[AM05] CsRbIrCl4Br2 (space group I-4m2), +1.2% biaxial strain in the (001) plane: electron spin polarization in an energy window around E_F = -62.82 %, highest spin magnetic moment among all atomic sites = 0.572 μB